{"formula": "pristine TiN(100)", "case": "H2 adsorbed on a full inhibitor layer of acetylacetone (enol) (bound by Hacac → C5H7O2* + ½ H2; 3.4 per nm²), 10 Pa gas pressure, 1.78 nm² cell", "xc": "transition-state theory on rev-vdW-DF2//r2SCAN+rVV10", "remark": "r2SCAN+rVV10 missed its lab check on layers' densities and losses", "log10 of the equilibrium site occupancy (fraction of sites) by the intact molecule at 250 °C, neglecting reactions": -9.0}
{"formula": "clean W(110) surface", "case": "reaction Mo(PhEt)2 → C16H19Mo* + H* (by C-H scission; Mo(PhEt)2 = bis(ethylbenzene)molybdenum) at a full inhibitor layer of aniline (bound by aniline → C6H6N* + ½ H2; 2.0 per nm²), less one molecule per cell,, simulation cell cross-section 1.48 nm²", "xc": "rev-vdW-DF2//r2SCAN+rVV10", "remark": "not checked against measurements", "activation barrier from the adsorbed state [eV]": 0.36}
{"formula": "Ge-O bond breaking by acid hydrolysis (H3O⁺, aqueous) in the Ge(OH)F2-OGe(OH)3 cluster model of GeO2", "case": "3 extra explicit H2O, [etchant] = 1 M, associative pathway", "xc": "PBE0-D3(BJ)/SMD//B3LYP-D4", "remark": "this method missed its lab check; probably too high, as the hydronium must stay beside the bond", "ΔG(separated reactants → TS4) at 25 °C (H transfer with Ge–O bond breaking) [kJ/mol]": 51.1, "Gibbs energy ΔG of the post-reactive complex relative to the reactants at infinite separation (25 °C) [kJ/mol]": 26.8}
{"formula": "isolated Mo adatom on Ru(10-10)", "xc": "transition-state theory on PBEsol", "remark": "the same calculation in r2SCAN+rVV10 missed its lab check on barriers", "single-path hopping rate in the second most favourable direction at 25 °C [s⁻¹]": 1.1e-08, "single-path hopping rate in the second most favourable direction at 100 °C [s⁻¹]": 0.00013, "single-path hopping rate in the second most favourable direction at 250 °C [s⁻¹]": 5.1, "single-path hopping rate in the second most favourable direction at 400 °C [s⁻¹]": 1800}